Calculated properties

the cesium rubidium scandium fluoride Cs2RbScF6 (Fm-3m) was studied in SevenNet-0 (machine-learned potential) (remark: doubtful: the cell and its end members may not have kept one structure), where its energy of mixing from Cs3ScF6 and Rb3ScF6 in the Fm-3m structure equals -26.55 meV/atom.